* SrAl2HfO6 (Imm2), +0.8% biaxial strain in the (001) plane: DFT (PBE) cell volume per atom 10.7 A^3/atom
* CoNiCu<sub>2</sub> (#156), -2% equibiaxial strain in (0001): EAM (force field) cell volume per atom 11.2 A^3/atom